Computed values

- rocksalt tin arsenide: PW91 D(E) averaged from about 0.2 eV below to about 0.2 eV above E_F 0.339 states/eV per atom, mean Fermi velocity ⟨v_F⟩ 14.23 10⁵ m/s, free-carrier plasma energy averaged over all directions 8.477 eV, direction-averaged ρλ 9.848 10⁻¹⁶ Ω m²
- vanadium mononitride (VN) in P6̄m2, No. 187, on the lattice of TaN: RPBE+SOC (remark: doubtful) D(E) averaged from about 0.2 eV below to about 0.2 eV above E_F 0.200 states/eV per atom
- Re₃Os in Pm3̄n, No. 223: PBEsol D(E) averaged from about 0.2 eV below to about 0.2 eV above E_F 0.796 states/eV per atom
- L11 PtAg in R-3m: PBEsol D(E) averaged from about 0.2 eV below to about 0.2 eV above E_F 0.388 states/eV per atom, mean Fermi velocity ⟨v_F⟩ 8.504 10⁵ m/s, free-carrier plasma energy averaged over all directions 7.004 eV, free-carrier plasma energy in the ab plane 7.656 eV, c-axis unscreened plasma energy 5.470 eV, direction-averaged ρλ 8.745 10⁻¹⁶ Ω m²